Computed values

With r2SCAN+rVV10, we obtain for AuLa3N [P4/mbm, #127] a N(E_F) including spin-orbit coupling of 0.73 per eV per atom.
Calculations on La4ZnSn3 [Pmm2] with r²SCAN yield a N(E_F) including spin-orbit coupling of 0.54 per eV per atom.
With r²SCAN, we obtain for SbSc2Zn [Amm2, #38] a N(E_F) including spin-orbit coupling of 0.67 per eV per atom.
Calculations on AgPt4 [R-3m, #166] with r²SCAN yield a N(E_F) including spin-orbit coupling of 1.06 per eV per atom.